Computed values

formula & symmetry & method & calculated band gap [eV] \\
\hline
Hf4Fe5Al & P4/mmm & r²SCAN & 0.00 \\
monoclinic C$_{7}$H$_{8}$BiBr$_{3}$Te & P2$_{1}$/c, No. 14 & r²SCAN+rVV10 & 2.77 \\
monoclinic TaWTeSe$_{3}$ & Pm, No. 6 & HSE & 0.47 \\
monoclinic CoSbP & P2$_{1}$/c, No. 14 & HSE & 0.27 \\